First-principles data

Q: What does RPBE//r²SCAN+rVV10 give for the reaction O-Sn(NMe2)3* + H2O → O-Sn(NMe2)2(OH)* + HNMe2 (co-reactant's ligand exchange; following O-H* + Sn(NMe2)4 → O-Sn(NMe2)3* + HNMe2; the grafted Sn is bonded to two O of the surface) on hydroxylated monoclinic HfO2(-111) with 2.3 terminal and 2.3 bridging OH/nm² (1.31 nm² cell) (remark: not checked against measurements)?
A: The adsorption energy before reaction, E(adsorbed) − E(separated) is -0.62 eV, the E(separated products) − E(separated reactants) is -1.06 eV, the reaction energy excluding product desorption (separated reactants to adsorbed products) is -0.89 eV and the energy needed to release the adsorbed product into the gas phase is -0.17 eV.

Task: estimate the r²SCAN on HSE06 geometries result for the Ag_Hf defect in HfZrO4 (HZO) [Pc, No. 7] (polar orthorhombic phase, Hf and Zr in alternate (001) planes, charge +1, spin 1, about C1 symmetry, nucleus: Hf with 7 O at 2.03 to 2.24 Å, 2.24 Å from the atom with the most spin) (remark: hardly checked against measurements for such a metal; a lower, rearranged state exists; the isotropic part lacks core polarization).
Answer: isotropic hyperfine coupling constant of ¹⁷⁷Hf -6.51 MHz and ¹⁷⁷Hf anisotropic hyperfine parameter b (A∥ = a + 2b) -0.22 MHz

Q: What does PBE0-D3(BJ)/SMD//B3LYP-D4 give for the aqueous cleavage of the Si-N bond of SiCl(OH)2-NHSiH3 (a cluster model of nitride with leftover Cl) by H2PO4⁻ (3 further explicit waters, etchant at 1 mol/L, associative path) (remark: this method missed its lab check; the change with temperature is unreliable; ωB97M-V's Si-N barriers are far below those from measured etch rates)?
A: The base-10 logarithm of the per-bond Eyring rate in s⁻¹ at 80 °C and an etchant concentration of 1 mol L⁻¹ is 8.1 and the base-10 logarithm of the per-bond Eyring rate in s⁻¹ at 160 °C and an etchant concentration of 1 mol L⁻¹ is 7.0.

Q: What does r2SCAN give for the Ni_Ti defect in hexagonal Ti (titanium) [P6_3/mmc, No. 194] (remark: not checked against measurements)?
A: The E_sol(Ni) vs. bulk Ni is 0.04 eV.

Q: What does LAK on r²SCAN geometries give for an O atom (bonded to 2 Ga and 1 Zn; 2.79 Å from the defect) at an O vacancy (charge +2; the missing O was bonded to 1 In and 2 Ga; nearest metals Ga at 2.4 Å, In at 2.5 Å, Ga at 2.5 Å, Zn at 2.9 Å and Zn at 3.3 Å) in amorphous 1:3:2 indium-gallium-zinc oxide (remark: such values missed their lab check; a learned potential made the glass)?
A: The NQCC C_Q for ¹⁷O is 3.52 MHz.

Task: estimate the PBE0-D3(BJ)/SMD//B3LYP-D4 result for the aqueous cleavage of the Ge-O bond of Ge(GeH3)3-OGeH3 (a cluster model of germanium's native oxide) by HCl (3 further explicit waters, etchant at 1 mol/L, its parts already together, associative path) (remark: this method missed its lab check; no saddle was found, so a constrained structure stands in for it).
Answer: relative Gibbs energy of TS1 (Ge-Cl formation, 25 °C, separated reactants taken as zero) 32.6 kJ/mol and Gibbs free energy of TS2 (Ge–O bond cleavage) relative to the separated reactants at 25 °C -1.4 kJ/mol

Task: estimate the LAK on r²SCAN geometries result for a Zn atom (bonded to 4 O; 3.28 Å from the defect) at an O vacancy holding one H (charge +1; as H on metal; the missing O was bonded to 3 Ga; nearest metals Ga at 1.6 Å, Ga at 2.0 Å, Ga at 3.0 Å, Ga at 3.1 Å and Zn at 3.3 Å) in Ga-Zn-O in the amorphous phase (Ga:Zn at. ratio 5:1) (remark: such values missed their lab check; a learned potential made the glass; includes a lasting rearrangement of the glass; the sign means little, as η is near 1).
Answer: ⁶⁷Zn NQCC (C_Q) 34.1 MHz

Task: estimate the r²SCAN+rVV10//rev-vdW-DF2 result for the reaction Al(Me-amd)(CH3)* → Al(Me-amd)* + CH3* on Al-terminated NiAl(100) (Me-amd: N,N'-dimethylacetamidinate) (remark: this method puts whole depositions too far uphill).
Answer: reaction energy at infinite separation of the adsorbed species -0.02 eV